DFT results

crystal  space group  system  theory  computed band gap [eV]
GeS  -  2D sheet  HSE06@PBE  1.84
AlPS4  P-42c  -  HSE06  3.51
Cs2LiGaI6  P4/mmm  -  PBE+D4  0.00
SrBrI  -  2D sheet  PBE  4.49